{"compound": "ZrCoSi3", "space_group": "Cmmm, No. 65", "method": "DFT (r2SCAN)", "electric field gradient Vzz at Zr [×10²¹ V/m²]": 2.70, "EFG asymmetry parameter η at the Zr site": 0.30, "absolute value of eQV_zz/h at the zirconium nucleus [MHz]": 11.5, "highest Zr NQR frequency [MHz]": 3.39, "electric field gradient Vzz at Co [×10²¹ V/m²]": -1.73, "EFG asymmetry parameter η at the Co site": 0.24}
{"compound": "SrAg2GaAl", "space_group": "Imm2", "method": "DFT (r2SCAN)", "optical absorption per unit volume of a small spherical particle in water between 400 and 700 nm [μm²/μm³]": 20, "optical absorption per unit volume of a small spherical particle in water between 700 and 1350 nm [μm²/μm³]": 5.2}
{"compound": "lanthanum(III) sulfide", "space_group": "P2_1/m, No. 11", "method": "r2SCAN+rVV10", "conduction-band effective mass [m0]": 0.87}
{"compound": "Ba4Cu11Te8S2", "space_group": "Pm, No. 6", "method": "DFT (r2SCAN)", "number of 5p electrons per barium atom in filled states": 6.0, "occupied Ba 5p band centre relative to EF [eV]": -13.50, "number of 3d electrons per copper atom in filled states": 9.8, "occupied Cu 3d band centre relative to EF [eV]": -2.59, "number of 5s electrons per tellurium atom in filled states": 1.8, "occupied Te 5s band centre relative to EF [eV]": -11.55}